Simulation summary

r2SCAN+rVV10 gives the reaction O-Hf(MeCp)2(OMe)* + O3 → O-Hf(MeCp)(OMe)(MeCpO3)* (oxidant's insertion; following O-H* + Hf(MeCp)2Me(OMe) → O-Hf(MeCp)2(OMe)* + CH4; the grafted Hf is bonded to one O of the surface) on hydroxylated (101) surface of α-cristobalite SiO₂, 4.9 OH nm⁻², all single silanols (1.63 nm² simulation cell) (remark: not checked against measurements; one determinant describes ozone poorly) an Ea from an intermediate of 0.10 eV, an apparent barrier referenced to separated reactants of -0.62 eV, a backward reaction barrier of 0.43 eV and an effective energy barrier (largest climb from any state to any later state on the path) of 0.10 eV.
RPBE//r2SCAN+rVV10 predicts that the reaction GeCl2(g) → GeCl2* (addition to dangling bonds; the Ge atom bridges the two sites) at two bonded surface atoms (bare Si and bare Si) on otherwise H-saturated Si(110) (1.25 nm² simulation cell) (remark: r2SCAN+rVV10 missed its lab check on barriers; a barrierless path may exist; a lower path may exist) has an activation energy from the adsorbed state of 0.17 eV, an apparent barrier referenced to separated reactants of -0.19 eV and a backward reaction barrier of 0.41 eV.